DFT results

Task: estimate the CCSD(T)//ωB97X-D3(BJ) result for the gas-phase dissociative ionization e⁻ + GaH2(OEt) → GaH(OEt) + H⁺ + 2 e⁻ (remark: not checked against measurements).
Answer: thermochemical onset at 0 K 17.01 eV

Q: What does r²SCAN give for Al3Sc (space group Pm-3m) (L12 structure, in shear on (111) along [1-10], other stresses relaxed)?
A: The ΔV/V0 at shear strain γ = 19.9% is 2.6 %, the ΔV/V0 at shear strain γ = 21% is 2.8 %, the ΔV/V0 at shear strain γ = 22.8% is 3.1 % and the ΔV/V0 at shear strain γ = 24.5% is 3.3 %.